First-principles data

[HSE06 hybrid DFT] beta-Si3N4 (space group P63/m), H migration by the interstitial mechanism, path: the lowest for long-range travel along one line, charge -1 (remark: not checked against measurements): barrier height for migration = 0.78 eV, migration volume ΔVm = ∂Em/∂P = -4.6 Å^3, dE_m/dε for in-plane biaxial strain, (001) plane (ε > 0 in tension) = 203 meV/%, lower limit over orientations of the slope of hopping barrier versus tensile strain, uniaxial loading along [100] = 15 meV/%, largest (most positive) strain coefficient of the migration energy among orientations, under uniaxial tension along [100] = 101 meV/%
[RPBE on r2SCAN geometries] tantalum disilicide (space group P6222, #180), Li_{i} migration (remark: not checked against measurements): diffusion barrier along [100] = 1.21 eV, migration energy for three-dimensional diffusion = 1.54 eV, dissolution energy of Li at the rate-limiting saddle point (reference: bulk lithium) = 3.88 eV
[optB86b-vdW on r2SCAN geometries] RuAl (space group Pm-3m), Co migration by the vacancy mechanism, on Al's site, paired with a vacancy of Al (remark: not checked against measurements; an upper bound; activation energies built on it missed their lab check): migration energy for three-dimensional diffusion = 2.94 eV, peak energy of the highest impurity–vacancy exchange step, measured from the most strongly bound impurity–vacancy pair = 1.48 eV
[optB86b-vdW on r2SCAN geometries] titanium disilicide (space group Fddd, #70), Mg_{i} migration, cell setting with a < b < c (remark: not checked against measurements; a lower, disordered structure isn't counted): diffusion barrier along [101] = 0.46 eV, migration energy for three-dimensional diffusion = 0.86 eV, dissolution energy of Mg at the rate-limiting saddle point (reference: bulk magnesium) = 4.18 eV, energy of the true interstitial relative to the lowest-energy configuration, in which it occupies a host site = 0.37 eV, migration barrier for purely interstitial diffusion, without occupying a host lattice site = 0.86 eV
[RPBE on r2SCAN geometries] V2N (space group P-31m), Al migration by the vacancy mechanism, on V's site, paired with a vacancy of V (remark: not checked against measurements; activation energies built on it missed their lab check): migration barrier within the (001) plane = 2.51 eV, upper bound on the migration barrier for three-dimensional diffusion = 2.67 eV, peak energy of the highest impurity–vacancy exchange step, measured from the most strongly bound impurity–vacancy pair = 1.19 eV
[HSE06 hybrid DFT] ordered Hf0.5Zr0.5O2 (space group Pc, #7), Pt_{i} migration, an ordered alloy, path: the lowest for long-range travel along one line, charge 0 (remark: not checked against measurements): barrier height for migration = 0.81 eV
[DFT (PBEsol)] Cu vacancy on Al-terminated D513 Cu2Al3(0001), lowest-energy surface reconstruction found within the (1×1) cell (remark: the same calculation in r2SCAN missed its lab check on pure metals' adatoms; its lowest form is Al vacancy plus Al on Cu's site; a lower path may exist; this form of the face wouldn't be stable in equilibrium): barrier height for migration = 1.48 eV, activation energy for diffusion (formation + migration), stoichiometric crystal at 300 °C = 2.21 eV, saddle-point energy relative to the unreconstructed defect = 1.34 eV
[DFT (PBEsol)] rock-salt TiN (space group Fm-3m), As migration by the vacancy mechanism, path: the lowest for long-range travel, on N's site, paired with a vacancy of N (remark: not checked against measurements): barrier height for migration = 3.49 eV
[RPBE] Al vacancy in the terminating Al layer of C2/m Al8Mo3(201), ideal cut, cell with β = 101° (remark: the same calculation in r2SCAN missed its lab check on pure metals' adatoms; its lowest form is 2 × Al vacancy plus Al adatom; another, rearranged cut of this plane is lower; this ideal face wouldn't be stable in equilibrium): diffusion barrier Em along [0-10] = 0.50 eV, ETS − E(lowest metastable state) on the migration path along [0-10] = 0.47 eV, barrier height for migration crosswise to [0-10] = 0.80 eV, energy difference ΔE (saddle point minus unreconstructed defect) for the path across [0-10] = 0.76 eV
[PBEsol on r2SCAN geometries] tantalum carbide (space group Fm-3m, #225), vacancy-mediated Al diffusion, occupying the Ta lattice site, associated with a missing Ta atom (remark: not checked against measurements; activation energies built on it missed their lab check): migration energy for three-dimensional diffusion = 5.23 eV, peak energy of the highest impurity–vacancy exchange step, measured from the most strongly bound impurity–vacancy pair = 2.24 eV
[DFT (PBEsol)] copper, O_{i} migration, path: the lowest for long-range travel: barrier height for migration = 0.59 eV
[DFT (PBEsol)] Al vacancy on the Al/Cu-terminated (20-1) surface of C2/m CuAl, ideal cut, cell with β = 125° (remark: the same calculation in r2SCAN missed its lab check on pure metals' adatoms; a lower form of the defect may exist; another, rearranged cut of this plane is lower; this ideal face wouldn't be stable in equilibrium): diffusion barrier Em along [0-10] = 0.92 eV, effective diffusion barrier along [0-10], formation energy plus migration barrier, stoichiometric crystal at 300 °C = 1.93 eV, barrier height for migration crosswise to [0-10] = 0.92 eV, E_f + Em, diffusion ⊥ [0-10], stoichiometric, 300 °C = 1.93 eV
[r2SCAN meta-GGA] aluminum, vacancy-mediated Nb diffusion on the Al sublattice, path: the lowest for long-range travel: barrier height for migration = 2.09 eV
[DFT (PBEsol)] diplatinum silicide (space group I4/mmm, #139), missing Si atom (remark: the same calculation in r2SCAN missed its lab check on diffusion in compounds; a lower path may exist): migration barrier in the basal plane = 3.09 eV, Ea for diffusion in the a–b plane, formation energy included, stoichiometric material at 300 °C = 4.38 eV, c-axis migration barrier = 3.91 eV, activation energy for diffusion along c (formation + migration), stoichiometric crystal at 300 °C = 5.21 eV
[r2SCAN meta-GGA] Al_i diffusion along the CsCl-type NiAl Σ5 (310)[001] symmetric tilt boundary (remark: not checked against measurements): diffusion barrier along [001] = 1.20 eV
[r2SCAN meta-GGA] rhombohedral LaAlO3 (space group R-3c), N migration by the interstitial mechanism, path: the lowest for long-range travel, charge -1 (remark: not checked against measurements): barrier height for migration = 1.18 eV
[PBEsol on r2SCAN geometries] WN (space group Pm-3m), Mo migration by the interstitial mechanism (remark: not checked against measurements; a lower path may be missing): migration energy for three-dimensional diffusion = 5.64 eV, dissolution energy of Mo at the rate-limiting saddle point (reference: bulk molybdenum) = 5.68 eV
[r2SCAN meta-GGA] diffusion of the interstitial H in bulk diamond-cubic Si, in the 0 charge state (remark: not checked against measurements): migration energy (Em) = 0.39 eV
[DFT (PBEsol)] AlAu (space group P21/m, #11), aluminum-on-gold-site plus gold monovacancy pair, angle between the a and c axes of 92° (remark: the same calculation in r2SCAN missed its lab check on diffusion in compounds; a lower path may exist; the path runs obliquely to this direction): energy barrier for defect migration across (100) = 1.36 eV, total diffusion activation energy, E_form + E_mig, across (100) in the stoichiometric crystal at 300 °C = 3.08 eV, migration energy relative to the lowest-energy metastable state on the path across (100) = 1.34 eV, energy barrier for defect migration across (001) = 1.36 eV, total diffusion activation energy, E_form + E_mig, across (001) in the stoichiometric crystal at 300 °C = 3.08 eV, migration energy relative to the lowest-energy metastable state on the path across (001) = 1.34 eV
[HSE06 hybrid DFT] wurtzite ZnO (space group P63mc), In migration by the interstitial mechanism, path: the lowest for long-range travel within one plane, charge +3 (remark: depends on the cell's size; not checked against measurements): barrier height for migration = 1.49 eV, migration volume ΔVm = ∂Em/∂P = 1.0 Å^3, dE_m/dε for in-plane biaxial strain, (001) plane (ε > 0 in tension) = 36 meV/%, lower limit over orientations of the slope of hopping barrier versus tensile strain, uniaxial loading along [100] = -14 meV/%, largest (most positive) strain coefficient of the migration energy among orientations, under uniaxial tension along [100] = 28 meV/%
[HSE06 hybrid DFT] MgO (space group Fm-3m), N migration by the interstitial mechanism, path: the lowest for long-range travel, charge +1 (remark: not checked against measurements): barrier height for migration = 2.65 eV, migration volume ΔVm = ∂Em/∂P = -0.3 Å^3
[HSE06 on r2SCAN geometries] titanium diboride (space group P6/mmm, #191), Ag_{i} migration (remark: not checked against measurements; a hybrid on so coarse a k-mesh is unreliable in a metal): migration barrier within the (001) plane = 2.11 eV
[PBEsol on r2SCAN geometries] vanadium nitride (space group P-6m2, #187), vacancy-mediated Cu diffusion, occupying the N lattice site, associated with a missing N atom (remark: not checked against measurements; an upper bound; activation energies built on it missed their lab check): migration barrier within the (001) plane = 2.65 eV, upper bound on the migration barrier for three-dimensional diffusion = 4.33 eV, peak energy of the highest impurity–vacancy exchange step, measured from the most strongly bound impurity–vacancy pair = 0.12 eV
[DFT (PBEsol)] diffusion of the Si vacancy along the coincidence interface of tetragonal MoSi2(110) with TiN(001), domain-matched at 6:12 surface unit cells, 1.7° twist, TiN carrying strains of 2.7% and -3.8% (remark: the same calculation in r2SCAN missed its lab check; an idealized interface): diffusion barrier along [-111] = 0.83 eV, in-plane migration barrier perpendicular to [-111] = 0.83 eV, lowest activation energy for migration along the boundary minus that in the bulk = 0.24 eV, migration barrier in the easiest direction minus the bulk's, plus the segregation energy = -1.70 eV